| Compound | Symmetry | Case | Theory | Remark | Result | expt. |
|---|---|---|---|---|---|---|
| Na2LiBe2F7 | P-421m | (110) surface, ending in half a plane of Li over 2 F, from the bulk band edges | r²SCAN | - | ionization potential (IP) 8.8 eV | - |
| yttrium aluminium monoclinic (Y₄Al₂O₉) | - | v_O, 4e site (0.32, 0.72, 0.38) | DD-RSH-CAM | further charges may be stable | charge-state transition level (2+/0) referenced to the VBM 5.05 eV; charge-state transition level (2+/0) under the CBM 2.70 eV | - |
| zinc-blende boron monoarsenide | - | Si interstitial migration, q=0 | HSE06 | - | 3D migration barrier 1.90 eV | - |
| C40 titanium disilicide (101̄0) surface | P6₂22, hexagonal | terminated by half a plane of Ti over 2 Si | r²SCAN | - | workfunction 3.8 eV | TiSi2 (Fddd): work function = 3.95 eV |
| C14 HfFe₂ (101̄0) surface | - | terminated by Hf₂Fe over 2 Fe | r²SCAN | - | local moment on the iron atoms nearest the surface 2.93 μ_B; local moment on the hafnium atoms nearest the surface 0.53 μ_B | - |
| roterbärite (BiCuPdSe₃) | - | Seᵢ, optimal growth conditions for forming the defect | r²SCAN with HSE06 band edges | - | energy of formation for net charge +2 with the electron chemical potential at the VBM 1.78 eV; energy of formation for net charge +1 with the electron chemical potential at the VBM 1.45 eV; energy of formation for net charge 0 with the electron chemical potential at the VBM 1.89 eV; energy of formation for net charge -1 with the electron chemical potential at the VBM 3.46 eV; energy of formation for net charge -2 with the electron chemical potential at the VBM 4.41 eV | - |
| Ba₃Ga₄O₉ (100) surface | P1̄, triclinic | terminated by O over Ba, Ba, O and O | r²SCAN | - | occupied surface-state energy relative to the VBM 0.18 eV; tensile surface stress τ averaged over in-plane directions 0.4 N/m | - |
| L10 CuAu | P4/mmm | (100) surface, ending in half a plane of Cu over Au | r²SCAN | - | workfunction 4.7 eV | - |